HSE06 gives Cr1 N1 Ta1(101̄0) (P31m) (13.1 Å thin film) a DOS within ~0.2 eV of EF of 0.254 states/eV per atom, a spin polarization near the Fermi level of 10.22 % and a largest atomic spin magnetic moment of 2.780 μB.
r2SCAN predicts that N4 Nb1 Ti1 Zr2(110) (P4mm) (8.9 Å thin film) has a DOS within ~0.2 eV of EF of 0.357 states/eV per atom.
r2SCAN+SOC predicts that Ba1 Sr4 Zn1(110) (P4/mmm) (8.5 Å thin film) (remark: doubtful) has a DOS within ~0.2 eV of EF of 1.237 states/eV per atom.
r2SCAN gives Al5 Co2 Cu1 Ru2(110) (P4/mmm) (6.3 Å thin film) a DOS within ~0.2 eV of EF of 0.574 states/eV per atom.
HSE06 predicts that the (101) surface of AgCuGa4 (P4/mmm) (6.8 Å film) has a DOS within ~0.2 eV of EF of 0.368 states/eV per atom.
HISS gives a (0001) film of MgAg3 (about 7 Å thick, with Zn for the outermost Ag) (remark: doubtful) a DOS within ~0.2 eV of EF of 0.367 states/eV per atom.
HSE06 predicts that a (100) film of Ga3 Pd1 (thickness ~8 Å, Al replacing the outermost Ga atoms) (remark: doubtful) has a DOS within ~0.2 eV of EF of 0.329 states/eV per atom.
v2-sregTM predicts that V3 W1 (Cmcm) has a DOS within ~0.2 eV of EF of 1.324 states/eV per atom.